DFT results

a free-standing HfO2 slab (parent phase: monoclinic P21/c, orientation: (001), cation layers: 6) (added O coverage of 1 per 26 Å² on each face, bound as peroxide) was studied in HSE06 on r2SCAN+rVV10 geometries (remark: not checked against measurements), where its surface energy σ (mean of both faces, relative to the crystal and free O2 at 0 K) equals 1.77 J m-2, its energy measured from the monoclinic (P21/c) bulk and a reservoir of free O2 at 0 K equals 486.5 meV per cation, its adsorption energy per O atom as peroxide, relative to the bare film and O2 (negative if favorable) equals 0.266 eV, its magnitude of the vacuum-level step across the film equals 0.00 eV and its ionisation energy change ΔIE from the bare film (bulk band-edge reference, two-face average) equals 0.15 eV.
Within LDA on r2SCAN+rVV10 geometries, a vacuum-separated ZrO2 (100) slab containing 6 cation planes and constructed from the non-centrosymmetric orthorhombic structure (space group Pca2_1) (polar along c, each face carrying 1 × 2 Cl in place of 1 O per 26 Å²) (remark: not checked against measurements) is found to have a surface energy σ (mean of both faces, relative to the crystal and free HCl and H2O at 0 K) of 0.88 J m-2, a formation energy relative to bulk monoclinic P21/c and gas-phase HCl and H2O at 0 K of 275.7 meV per cation, an energy of the parent bulk crystal relative to the bulk monoclinic (P21/c) phase of 40.1 meV per cation, a reaction energy ΔE_r of the pristine film with HCl, releasing H2O, per O replaced by 2 Cl (negative if favourable) of -1.377 eV and a magnitude of the vacuum-level step across the film of 0.00 eV.